DFT results

reaction Ir(C2H4)2(acac)* → Ir(C2H4)2* + acac* on Ir(211) precovered with 6.6 CH3 per nm², 1.82 nm² cell, acac: acetylacetonate
functional: optB88-vdW//rev-vdW-DF2
remark: the same calculation in rev-vdW-DF2 missed its lab check on clean surfaces' barriers; the barrier may be far too high, as the path may not begin at the reactant's lowest pose; DFT didn't follow the whole path; it binds differently on the clean surface
transition-state energy relative to that on the clean surface, both referenced to the gas phase: 3.18 eV

the reaction H2O* → OH* + H* on Ru(0001) precovered with 1.9 (Cp) per nm², 1.59 nm² cell
functional: RPBE//rev-vdW-DF2
remark: the clean surface's cell may differ in width
transition-state energy relative to that on the clean surface, both referenced to the gas phase: 0.02 eV

reaction Rh(MeCp)(chd)* → Rh(cyclo[C(CH2)CHCHCHCH])(chd)* + H* on Rh(111) precovered with 1.3 (MeCp) per nm², 1.57 nm² cell, chd: 1,3-cyclohexadiene
functional: RPBE//rev-vdW-DF2
transition-state energy relative to that on the clean surface, both referenced to the gas phase: 0.45 eV

reaction Mo(acac)3* + O* → Mo(acac)2* + CH3C(O)2CHC(CH3)O* on Mo(110) precovered with 6.8 O per nm², 1.75 nm² cell, acac: acetylacetonate
functional: RPBE//rev-vdW-DF2
remark: a lower path, on which other bonds change too, may exist; the clean surface's cell may differ in width; the clean surface's value is doubtful
transition-state energy relative to that on the clean surface, both referenced to the gas phase: 2.31 eV

reaction Ti(CH3CH(CH3)O)4* → Ti(CH3CH(CH3)O)3* + CH3CH(CH3)O* on Si-terminated C54-TiSi2(111) precovered with 7.7 CH3 per nm², supercell area of 1.82 nm²
functional: RPBE//rev-vdW-DF2
remark: the surface itself rearranges; the layer rearranges into a higher form than its reference, and a lower one may exist; a lower path, on which other bonds change too, may exist; it binds differently on the clean surface
transition-state energy relative to that on the clean surface, both referenced to the gas phase: 3.97 eV

the reaction SiH3Cl* → SiH3* + Cl* on Ni/Si-terminated NiSi(111) precovered with 8.6 CO per nm², 1.16 nm² cell
functional: r2SCAN+rVV10//rev-vdW-DF2
remark: the same calculation in rev-vdW-DF2 missed its lab check on clean surfaces' barriers; the barrier may be too high, as the path starts above the reactants' lowest state; the surface itself rearranges; the layer rearranges into a higher form than its reference, and a lower one may exist; the clean surface was searched harder than the layer
transition-state energy relative to that on the clean surface, both referenced to the gas phase: 1.81 eV